{"formula": "LaCe3Ni4Bi4", "sg": "No. 215", "xc": "PBEsol+SOC", "total magnetic moment per atom [μB/atom]": 0.20}